Calculated properties

We ran r²SCAN+rVV10 on double perovskite Cs2AgAsCl6 and found that its density is 3.97 g/cm³, its ΔE vs. competing phases is -5 meV/atom and its cohesive energy (E_coh) is 3.07 eV/atom.
We ran DFT-PBE on intermetallic Fe2CoPd [Fm-3m] and found that its density is 8.89 g/cm³, its ΔE vs. competing phases is 167 meV/atom, its cohesive energy (E_coh) is 4.55 eV/atom and its D(EF) is 1.64 per eV per atom.
When BaSrMn2O6 (barium strontium manganese oxide) [Fm-3m] is calculated with DFT (r2SCAN), the density is 6.25 g/cm³, the ΔE vs. competing phases is 104 meV/atom and the cohesive energy (E_coh) is 5.25 eV/atom.
When LaRuGe3 (lanthanum ruthenium germanide) [I4mm] is calculated with DFT-PBE, the density is 7.50 g/cm³, the ΔE vs. competing phases is -45 meV/atom, the cohesive energy (E_coh) is 5.06 eV/atom and the D(EF) is 0.42 per eV per atom.
When La2GaGe2 (lanthanum gallium germanide) [Cmcm] is calculated with DFT (LDA), the density is 7.02 g/cm³ and the D(EF) is 0.67 per eV per atom.
We ran r²SCAN+rVV10 on SrHgCdF6 (strontium mercury cadmium fluoride) [P-62c] and found that its density is 7.46 g/cm³, its ΔE vs. competing phases is 4 meV/atom and its cohesive energy (E_coh) is 3.86 eV/atom.
We ran DFT (r2SCAN) on GdGa3 [Pm-3m] and found that its density is 7.83 g/cm³, its cohesive energy (E_coh) is 3.65 eV/atom and its D(EF) is 0.418 per eV per atom.
When intermetallic La2YIr2 [P4/mbm] is calculated with DFT (r2SCAN), the density is 9.91 g/cm³, the ΔE vs. competing phases is 93 meV/atom, the cohesive energy (E_coh) is 5.93 eV/atom and the D(EF) is 0.91 per eV per atom.
When TaReSi (tantalum rhenium silicide) [Ima2] is calculated with DFT-PBE, the density is 14.47 g/cm³, the ΔE vs. competing phases is -33 meV/atom, the cohesive energy (E_coh) is 7.34 eV/atom and the D(EF) is 0.35 per eV per atom.
When MnNiAs (manganese nickel arsenide) [Pnma] is calculated with DFT (r2SCAN), the density is 7.53 g/cm³, the ΔE vs. competing phases is 17 meV/atom, the cohesive energy (E_coh) is 3.98 eV/atom and the D(EF) is 0.24 per eV per atom.
When layered LiVO2 [R-3m] is calculated with r²SCAN+rVV10, the density is 4.29 g/cm³, the ΔE vs. competing phases is 41 meV/atom and the cohesive energy (E_coh) is 5.66 eV/atom. Measurements on LiVO2 (R-3m) find a density of 4.4 g/cm³.
We ran DFT-PBEsol on ThPtSn [F-43m] and found that its density is 11.86 g/cm³.
We ran DFT (r2SCAN) on intermetallic RhCd2 [P4/mmm] and found that its density is 8.76 g/cm³, its ΔE vs. competing phases is -66 meV/atom, its cohesive energy (E_coh) is 2.72 eV/atom and its D(EF) is 0.30 per eV per atom.
We ran DFT (r2SCAN) on BaTaO3 (barium tantalum oxide) [Pm-3m] and found that its density is 8.88 g/cm³, its ΔE vs. competing phases is 40 meV/atom, its cohesive energy (E_coh) is 6.85 eV/atom and its D(EF) is 0.23 per eV per atom.
When HfWC2 [P63/mmc] is calculated with DFT (r2SCAN), the density is 14.35 g/cm³, the cohesive energy (E_coh) is 8.00 eV/atom and the D(EF) is 0.025 per eV per atom.
We ran DFT (r2SCAN) on elpasolite Rb2KLuF6 [Fm-3m] and found that its density is 4.18 g/cm³, its ΔE vs. competing phases is 26 meV/atom and its cohesive energy (E_coh) is 4.71 eV/atom.
When NaSnF3 (sodium tin fluoride) [R-3] is calculated with DFT (r2SCAN), the density is 3.43 g/cm³, the ΔE vs. competing phases is 27 meV/atom and the cohesive energy (E_coh) is 4.03 eV/atom.
We ran r²SCAN+rVV10 on MgTiSb2O6 [R3] and found that its density is 4.57 g/cm³, its ΔE vs. competing phases is 49 meV/atom and its cohesive energy (E_coh) is 5.27 eV/atom.
We ran DFT-PBE on EuAsCl [Pnma] and found that its density is 5.60 g/cm³, its ΔE vs. competing phases is 65 meV/atom and its cohesive energy (E_coh) is 3.68 eV/atom.
When Rb2Pb(OH)6 [R-3] is calculated with r²SCAN+rVV10, the density is 4.65 g/cm³, the ΔE vs. competing phases is -24 meV/atom and the cohesive energy (E_coh) is 3.69 eV/atom.
When KCu3Cd(CN)6 [R3] is calculated with DFT (r2SCAN), the density is 2.43 g/cm³, the ΔE vs. competing phases is 293 meV/atom and the cohesive energy (E_coh) is 4.98 eV/atom.
We ran r²SCAN+rVV10 on RbKTe (rubidium potassium telluride) [P63/mmc] and found that its density is 3.62 g/cm³, its ΔE vs. competing phases is 13 meV/atom and its cohesive energy (E_coh) is 2.63 eV/atom.
We ran DFT (r2SCAN) on MnO2 (manganese oxide) [Pbca] and found that its density is 5.04 g/cm³, its ΔE vs. competing phases is 41 meV/atom and its cohesive energy (E_coh) is 4.94 eV/atom. Experiment gives MnO2 (phase not stated) a cohesive energy of 1299.1 kJ/mol (298 K). Experiment gives MnO2 (pyrolusite, P42/mnm) a density of 5.234 g/cm³ (X-ray).
We ran DFT (r2SCAN) on BaLaAgCuO4 [P4mm] and found that its density is 6.47 g/cm³, its ΔE vs. competing phases is 65 meV/atom and its cohesive energy (E_coh) is 5.09 eV/atom.